First-principles data

Compound & System & Method & Result \\
\hline
transition state of the gas-phase ligand metathesis of TaF$_{5}$ with SiH$_{2}$I$_{2}$ yielding TaF$_{4}$I and SiH$_{2}$FI & on the singlet surface & ωB97X-D3(BJ) & Si-F distance (forming bond) 1.83 Å; Si–F Mayer bond order (forming bond) 0.56 \\
entrance-channel complex of the gas-phase HF + Si(NH$_{2}$)$_{4}$ → NH$_{3}$ + SiF(NH$_{2}$)$_{3}$ reaction & singlet; second reactant: a molecular model of an amino group; surface modeled: silicon nitride & ωB97X-D3(BJ) & Si-F internuclear distance for the bond formed in going from reactants to products 3.29 Å; Si-F MBO (bond formed on reaction) 0.06 \\
gaseous SiF(NH3) & name: amminefluorosilicon & ωB97X-D3(BJ) & d(Si–F) 1.662 Å; d(Si–N) 2.093 Å; F–Si–N valence angle 87 ° \\
second transition state in the aqueous cleavage of the Si-F bond of Si(OSiH3)3-F (a cluster model of fluorinated SiO2) by water (helped by F⁻) & 3 further explicit waters, etchant at 1 mol/L, associative path; at this point: 2 H transfers & B3LYP-D4/C-PCM & d(Si–F) for the bond to the leaving group 1.772 Å; modulus of the imaginary frequency ω$_{i}$ 610 cm-1 \\